CdZnBr4 (I41cd) by DFT (r2SCAN) → bulk modulus B0 7 GPa
orthorhombic HfGe (Pnma, No. 62) by DFT (r2SCAN) → bulk modulus B0 137 GPa